crystal, space group, method, remark, energy of mixing from MgO and ZnO in the Fm-3m structure [meV/atom]
ordered Mg0.5Zn0.5O, P4/mmm, LDA, -, -14.97
ordered Mg0.25Zn0.75O, Pm-3m, LDA (VWN), doubtful: it includes the strain energy of another functional's geometry, -6.804